Calculated properties

## xanthoconite (silver orthothioarsenite)
r2SCAN meta-GGA results
distance to the next valence band: 0.00 eV

## TbPrO2Br2 (P4mm)
r2SCAN+rVV10 results
distance to the next valence band: 0.00 eV

## cobalt phosphosulphide (Pmn2_1)
r2SCAN meta-GGA results
distance to the next valence band: 0.68 eV

## KMoSbO5 (P21/c)
r2SCAN meta-GGA results
distance to the next valence band: 0.00 eV